antiperovskite Fe₃SnN
functional: DFT-r2SCAN
first-neighbor distance r(Fe–N): 1.96 Å
first-neighbor distance r(Fe–Sn): 2.77 Å

rhombohedral Sc₂BiP (R3̄m)
functional: DFT-r2SCAN
optical reflectivity R at 450 nm: 49 %
optical reflectivity R at 550 nm: 43 %
optical reflectivity R at 633 nm: 40 %
optical reflectivity R at 650 nm: 40 %

monoclinic AgUBr₅ (C2/c)
functional: r2SCAN+rVV10 shifted to the HSE06 gap
refractive index n (λ → ∞): 1.95
ε_∞: 3.79
refractive index at a wavelength of 589 nm: 2.00
zero-frequency electronic birefringence Δn(0): 0.114
589 nm birefringence: 0.123
constringence: 22

Cs2Sn2Se3 (P-1)
functional: r2SCAN+rVV10
E(VB) − E(VB−1): 0.62 eV

Ba3Ga2As4 (C2/m)
functional: r2SCAN+rVV10
average QTAIM charge of Ba: 1.32 e
average QTAIM charge of Ga: 0.58 e
average QTAIM charge of As: -1.28 e

monoclinic Cs₃ScPu₂Te₆ (C2/m)
functional: r2SCAN+rVV10
energy above the convex hull: 8 meV/atom
E_coh: 3.88 eV atom⁻¹
ρ: 6.01 g/cm³
E_form (SOC): -1.445 eV atom⁻¹

AgSc2PuO8 (C2/m)
functional: r2SCAN shifted to the HSE06 gap
refractive index for 589 nm light polarised at an angle of 27° to the a-axis: 2.26
index of refraction at 589 nm for light polarized 33° from the c-axis: 2.69
index of refraction for b-polarized light (589 nm): 2.90

monoclinic AgAs₂O₆ (C2/m)
functional: DFT-r2SCAN
average QTAIM charge of Ag: 1.18 e
average QTAIM charge of As: 2.87 e
average QTAIM charge of O: -1.15 e

orthorhombic NbNiP₂ (Pnma)
functional: DFT-r2SCAN
absolute value of the nuclear quadrupole coupling constant of nickel: 10.5 MHz
highest ν_NQR(Ni): 5.63 MHz

DyNiAl (P-62m)
functional: DFT-r2SCAN
optical reflectivity R at 450 nm: 55 %
optical reflectivity R at 550 nm: 54 %
optical reflectivity R at 633 nm: 52 %
optical reflectivity R at 650 nm: 51 %

triclinic C₁₈H₂₄CuN₂O₁₂ (P1̄)
functional: r2SCAN+rVV10 shifted to the HSE06 gap
refractive index n (λ → ∞): 1.73
ε_∞: 2.98
refractive index at a wavelength of 589 nm: 1.78
zero-frequency electronic birefringence Δn(0): 0.439
589 nm birefringence: 0.511
constringence: 19

monoclinic C₁₀H₉N (P2₁/c)
functional: r2SCAN+rVV10
atomic volume: 9 Å³/atom

monoclinic potassium carbodiimide (K₂CN₂) (C2/m)
functional: DFT-r2SCAN
hole effective mass along [010]: 1.5 mₑ
effective mass of holes at 2° to the a-axis: 15 mₑ

monoclinic Ba₂Ru₂Ge₂C (C2/m)
functional: DFT-r2SCAN
volume-normalised absorption cross-section of a small spherical particle in water over 400–700 nm: 15 μm²/μm³
volume-normalised absorption cross-section of a small spherical particle in water over 700–1350 nm: 8.5 μm²/μm³

rhombohedral Pt₃Se₄ (R3̄m)
functional: r2SCAN+rVV10
volume-normalised absorption cross-section of a small spherical particle in water over 400–700 nm: 15 μm²/μm³
volume-normalised absorption cross-section of a small spherical particle in water over 700–1350 nm: 3.9 μm²/μm³

BiAuO3 (Pbcm)
functional: DFT-r2SCAN
energy above the convex hull: 5 meV/atom
E_coh: 3.60 eV atom⁻¹
ρ: 10.16 g/cm³
E_form (SOC): -0.676 eV atom⁻¹

tetragonal SrZnGe₃ (I4mm)
functional: DFT-r2SCAN
absolute value of the nuclear quadrupole coupling constant of zinc: 4.01 MHz
highest ν_NQR(Zn): 1.20 MHz

orthorhombic Sc₂MgN (Cmcm)
functional: DFT-r2SCAN
net magnetic moment μ: 0.1 μB/atom

trigonal Cs₂NdTbS₄ (P3̄m1)
functional: r2SCAN+rVV10 shifted to the HSE06 gap
ordinary index n_o at 589 nm (E ⊥ c): 2.31
c-axis refractive index at 589 nm: 2.23

orthorhombic CeSeS (Immm)
functional: DFT-r2SCAN
electric field gradient V_zz at Se: 41.3 ×10²¹ V/m²
η of the EFG at Se: 0.09
electric field gradient V_zz at S: -1.08 ×10²¹ V/m²
η of the EFG at S: 0.57
absolute value of the nuclear quadrupole coupling constant of sulfur: 1.81 MHz
highest ν_NQR(S): 0.951 MHz

monoclinic BaBiAuSe₃ (P2₁/m)
functional: r2SCAN+rVV10
B: 40.0 GPa

tetragonal HfTi₂Ni₉ (P4/mmm)
functional: DFT-r2SCAN
avg. Im ε_inter for λ from 800 to 2500 nm: 24

rhombohedral CaLaSeS (R3m)
functional: r2SCAN+rVV10
partial DOS of Ca 3d states at E_F per eV and Ca atom: 0.24
partial DOS of La 5d states at E_F per eV and La atom: 1.03
partial DOS of La 4f states at E_F per eV and La atom: 0.15
partial DOS of Se 4p states at E_F per eV and Se atom: 0.069
partial DOS of S 3p states at E_F per eV and S atom: 0.064

tetragonal Cs₂PaSeI₅ (I4mm)
functional: r2SCAN+rVV10
average QTAIM atomic volume of Cs: 40.9 Å3
average QTAIM atomic volume of Pa: 20.8 Å3
average QTAIM atomic volume of Se: 44.1 Å3
average QTAIM atomic volume of I: 49.5 Å3

Ni5Ga4Al (P4/mmm)
functional: DFT-r2SCAN
CIELAB lightness L*: 71
a*: -7
CIE b*: -2
C*: 7

monoclinic Tl₂Tb₂HfS₆ (C2/m)
functional: r2SCAN+rVV10
hole effective mass perpendicular to the ab plane: 0.25 mₑ
hole effective mass along [010]: 0.88 mₑ
m*_h,a: 1.2 mₑ

orthorhombic barium disilicide
functional: DFT-r2SCAN
energy above the convex hull: 0.0 meV/atom
E_coh: 4.25 eV atom⁻¹
ρ: 3.63 g/cm³
measured: density = 3.54 g/cm³ (orthorhombic BaSi2 type)

triclinic Mg₂ScWO₆ (P1)
functional: r2SCAN+U shifted to the HSE06 gap
refractive index n (λ → ∞): 2.10
ε_∞: 4.42
refractive index at a wavelength of 589 nm: 2.12
zero-frequency electronic birefringence Δn(0): 0.047
589 nm birefringence: 0.100
direct-transition absorption onset at α = 1 × 10⁴ cm⁻¹: 1.83 eV

monoclinic KLiRhF₅ (C2/c)
functional: DFT-r2SCAN
K 3p orbital occupancy per atom: 6.0
centroid of the occupied K 3p PDOS (E_VBM = 0): -11.61 eV
Rh 4d orbital occupancy per atom: 7.0
centroid of the occupied Rh 4d PDOS (E_VBM = 0): -2.01 eV
F 2p orbital occupancy per atom: 5.7
centroid of the occupied F 2p PDOS (E_VBM = 0): -4.26 eV

monoclinic Fe₈Co₂Ga (C2/m)
functional: DFT-r2SCAN
elastic stiffness C46: 4.9 GPa

normal spinel magnesium orthotitanate (Fd3̄m)
functional: DFT-r2SCAN
average QTAIM charge of Mg: 1.75 e
average QTAIM charge of Ti: 2.26 e
average QTAIM charge of O: -1.44 e

Mn12O7F17 (P1)
functional: r2SCAN+U
average QTAIM atomic volume of Mn: 8.9 Å3
average QTAIM atomic volume of O: 13.7 Å3
average QTAIM atomic volume of F: 12.9 Å3